## Ti4C2SbP (P-6m2), neutral antimony-on-phosphorus antisite defect (SbP), 32-atom cell, from the pure elements
r2SCAN results
formation energy: 2.41 eV

## Sc6InAlN8 (P-42m), neutral Sc vacancy (site 3 of 3), 32-atom cell, from the pure elements
mBEEF results
formation energy: 10.73 eV